Computed values

β-silicon nitride in P6₃/m, hexagonal, C_Si–B_Si complex, charge +1, spin 1, about Cs symmetry, nucleus: N with 3 Si at 1.70 to 1.73 Å, 2.59 Å from the atom with the most spin by r2SCAN on HSE06 geometries -> ¹⁴N NQCC -1.87 MHz, net spin within the atom's Voronoi cell 0.085 electrons